Computed values

La2MgRh4Ga3 (P-4m2) / r2SCAN meta-GGA / interband ε2 (0.5 eV): 57 / interband ε2 (0.75 eV): 51 / interband ε2 (1 eV): 35 / interband ε2 (1.25 eV): 29 / interband ε2 (1.5 eV): 25 / interband ε2 (2 eV): 21
Zr2NbRh5 (Pbam) / r2SCAN meta-GGA / interband ε2 (0.5 eV): 77 / interband ε2 (0.75 eV): 50 / interband ε2 (1 eV): 39 / interband ε2 (1.25 eV): 32 / interband ε2 (1.5 eV): 28 / interband ε2 (2 eV): 25
Pd2Au3Sn2 (C2/m) / r2SCAN meta-GGA / interband ε2 (3 eV): 10 / interband ε2 (5 eV): 6.2
Cu3Au4Ga (Cmmm) / r2SCAN meta-GGA / interband ε2 (0.5 eV): 87 / interband ε2 (0.75 eV): 45 / interband ε2 (1 eV): 50 / interband ε2 (1.25 eV): 34 / interband ε2 (1.5 eV): 20 / interband ε2 (2 eV): 13
VMnRh4Ga2 (P4/mmm) / r2SCAN meta-GGA / interband ε2 (0.5 eV): 43 / interband ε2 (0.75 eV): 31 / interband ε2 (1 eV): 31 / interband ε2 (1.25 eV): 32 / interband ε2 (1.5 eV): 26 / interband ε2 (2 eV): 25
Ag5As (Cmmm) / r2SCAN meta-GGA / interband ε2 (3 eV): 7.9 / interband ε2 (5 eV): 5.0
Sc6MgNi5 (Cmmm) / r2SCAN meta-GGA / interband ε2 (0.5 eV): 71 / interband ε2 (0.75 eV): 36 / interband ε2 (1 eV): 20 / interband ε2 (1.25 eV): 12 / interband ε2 (1.5 eV): 7.4 / interband ε2 (2 eV): 7.8
B2 HfCo (Pm-3m) / r2SCAN meta-GGA / interband ε2 (3 eV): 19 / interband ε2 (5 eV): 11
MgSn2 (R-3m) / r2SCAN meta-GGA / interband ε2 (0.5 eV): 0.82 / interband ε2 (0.75 eV): 8.3 / interband ε2 (1 eV): 17 / interband ε2 (1.25 eV): 27 / interband ε2 (1.5 eV): 39 / interband ε2 (2 eV): 48
Li4Cd2Sn (R-3m) / r2SCAN meta-GGA / interband ε2 (0.5 eV): 11 / interband ε2 (0.75 eV): 35 / interband ε2 (1 eV): 29 / interband ε2 (1.25 eV): 25 / interband ε2 (1.5 eV): 21 / interband ε2 (2 eV): 11
La3RuN (Pnma) / r2SCAN meta-GGA / interband ε2 (3 eV): 13 / interband ε2 (5 eV): 6.9
Nb2MoCr (P4/mmm) / r2SCAN meta-GGA / interband ε2 (3 eV): 24 / interband ε2 (5 eV): 17